DFT results

Formula  Space group  Theory  Remark  ΔHf [eV atom⁻¹]
Nb2PtAl3  P3m1  RPA@r²SCAN  -  -0.3
HgCd2Mg3Te6  No. 156  LDA  doubtful: it includes the strain energy of another functional's geometry  -0.5
MgCaRb2Sb2  No. 115  GGA-PBEsol  -  -0.7
Cd3Pd3Zn2  Immm  r²SCAN  -  -0.4
PbGe3  No. 166  LDA  -  0.1
GaIn3Cd2O8  No. 166  RPA@r²SCAN  -  -1.7
MgZn3Se3Te  Cm  LAK  doubtful: it includes the strain energy of another functional's geometry  -0.9
In4Co  No. 139  MACE-MPA-0 (machine-learned potential)  -  0.1
BeLiN  No. 194  PET-OMat-S (machine-learned potential)  -  -0.9
AuMgCsTe2  No. 67  GGA-PBEsol  -  -0.7
ordered Hf0.5Zr0.5Au  No. 99  PET-OMAD-S (machine-learned potential)  -  -0.6
Rh2ZnMgN2  No. 123  RPA@r²SCAN  doubtful: it includes the strain energy of another functional's geometry  0.0
ZrMnO3  No. 148  optB88-vdW  doubtful: it includes the strain energy of another functional's geometry  -2.8
GaKS2  No. 140  optB88-vdW  doubtful: it includes the strain energy of another functional's geometry  -1.2
InZnF6  No. 148  PET-MAD-S 1.6 (machine-learned potential)  -  -2.3
Pb3C2Ge  Imm2  MACE-MPA-0 (machine-learned potential)  -  1.1